According to PET-OMAD-S (machine-learned potential), orthorhombic LaInO3 (space group Pnma) (+1.2% biaxial strain in the (001) plane) has an energy difference ΔE with respect to the unstrained lattice of 2.538 meV/atom and a mean in-plane stress (negative in compression) of 2.323 GPa.
According to SCAN+rVV10, tetragonal Hf$_{3}$Mn$_{2}$Pd (space group P4/mmm, No. 123) ((110)-plane biaxial strain: +2%, cell clamped out of plane) has an average DOS within approximately ±0.2 eV of the Fermi level of 0.277 states/eV per atom.
According to PET-OMat-S (machine-learned potential), orthorhombic TiZr$_{3}$Rh$_{4}$ (space group Pmmm, No. 47) has a Hill shear modulus of 33.89 GPa, a Young's modulus (Voigt–Reuss–Hill average) of 95.01 GPa, a ν$_{VRH}$ of 0.402, a polycrystalline longitudinal sound velocity of 4.835 km/s, an aggregate shear-wave velocity V$_{S}$ of 1.958 km/s and a Θ$_{D}$ (elastic) of 255.6 K.
According to DFT (PBEsol), orthorhombic NaIn$_{2}$Cl$_{3}$ (space group Immm, No. 71) (remark: doubtful) has a directional harmonic mean hole mass ⟨1/m$_{h}$*⟩⁻¹ of 0.642 m₀.